Calculated properties

vdW-DF2 predicts that tetragonal Au₂AlBSe₄ (space group I4̄) has an atomic volume of 24.6 Å³ per atom.